K2Sn2PSb (P3m1), on the lattice of Rb2Sn2PSb by DFT (LDA) (remark: doubtful: the gap is so narrow that the bands may be crossed or inverted) => calculated direct gap Eg,dir 0.127 eV
AlAsSiSe (P3m1) by rVV10 => reciprocal of the direction-averaged inverse hole effective mass 0.276 m_e, Voigt–Reuss–Hill shear modulus 19.50 GPa, Hill-averaged Young's modulus 49.10 GPa, single-crystal elastic constant C11 110.1 GPa, single-crystal elastic constant C12 25.60 GPa